Calculated properties

## Zn2Ni3As [#166]
PBEsol results
ρλ product along [001]: 6.042 10⁻¹⁶ Ω m²
ν (Hill average): 0.339
polycrystalline longitudinal sound velocity: 5.293 km s⁻¹
transverse sound velocity v_t of the polycrystalline aggregate: 2.610 km s⁻¹
θ_D^el: 376.7 K

## ordered Ba0.2Sr0.8 [#166]
r2SCAN results
ρλ product along [001]: 31.12 10⁻¹⁶ Ω m²